Computed values

According to PW6B95-D3(BJ)//ωB97X-D3(BJ), the abstraction reaction Al(CH₃)₂Cl + Cl → Al(CH₂)(CH₃)Cl + HCl in the gas phase has a ΔH_rxn at 298 K of -16.5 kJ mol⁻¹.

According to HSE06 ΔSCF on r2SCAN+rVV10 geometries, a C atom (in C11H24HfN3; bonded to 3 H and N; one of 6 alike) of reacted HfCp(NMe2)3 (turned into C11H24HfN3 (with H from the slab, on O)) on amorphous SiO₂ with 4.1 OH groups/nm² (coverage = 0.69/nm2) (remark: its lab check passed, but had no case like this; one small patch, and a learned potential made the glass; the surface is metastable, as it has a lower form; other products may be lower) has an EB(C 1s) (adsorbate-free surface E_vac = 0, calibrated to one experimental line) of 290.44 eV.

According to rev-vdW-DF2//r2SCAN+rVV10, the reaction O-H* + MoOF4 → O-MoF4(OH)* on Cu2O(100) with 5.6 bridging OH per nm² (a model of copper's native oxide) (1.43 nm² cell) (remark: not checked against measurements) has a reaction energy with the products still adsorbed and the surface annealed, referenced to the separated reactants of -1.15 eV.

According to r2SCAN, a Ga atom (bonded to 5 O; 2.73 Å from the defect) at an O vacancy (charge 0; the missing O was bonded to 1 In and 2 Ga; nearest metals Ga at 1.5 Å, Ga at 1.5 Å, In at 2.3 Å, Ga at 2.7 Å and Ga at 3.5 Å) in In-Ga-Zn oxide (amorphous, 2:3:1 metal atomic ratio) (remark: not checked against measurements; a learned potential made the glass; with the core hole its sign may differ) has a Ga 1s binding energy shift in the initial-state approximation, relative to the Ga mean in the pristine film of -0.10 eV and an initial-state Ga 1s core-level binding energy shift relative to the same atom in the defect-free structure of -0.12 eV.